Formula & System & Theory & Remark & Ti-N bond length (min) [angstrom] & Largest bonded Ti–N distance [angstrom] & Surface–adsorbate Ti–O bond length [angstrom] \\
\hline
clean (100) surface of TiN & surface Ti atom (bonded to 5 N, and to O of the adsorbate; 0.3 Å above the adsorbate-free surface's top heavy atom; one of 3 alike) beside the adsorbed product of the step RuO4 → RuO3* + O*, θ = 0.86 nm⁻² & r²SCAN+rVV10 & may be in another magnetic state; the product may have lower forms & 2.12 & 2.48 & 1.77 \\